Formula  Space group  System  Theory  Remark  Calculated bandgap energy [eV]  observed
gallium antimonide  P4/nmm  -  rev-vdW-DF2  -  0.00  GaSb (cubic, F-43m): band gap = 0.72 eV (300 K)
boron nitride  Fmm2  ε_[010] = +1%, uniaxial  HSE06@PBE  -  4.67  unstrained BN (hexagonal, P63/mmc): band gap = 6.4 eV (approximate)
rock-salt ScN  Fm-3m  -  HSE06  doubtful: the step to a band edge, which was taken from another method's bands, may not hold here  0.94  band gap = 0.9 eV
Se  Pm-3m  -  HSEsol  -  0.00  Se (phase not stated): band gap = 1.86 eV (single crystal, indirect)
InGaSe2  P3m1  -0.75% biaxial strain in the (0001) plane  GLLB-SC  -  1.37  -
In4TeSeS2  P3m1  +1% biaxial strain in the (0001) plane  LDA  -  0.00  -
MoSiC2  P63mc  under biaxial strain of +2% in the (10-10) plane, other dimensions fixed  AM05  -  0.00  -
Co3Ni3Cd2N2  P4mm  -  LDA  -  0.00  -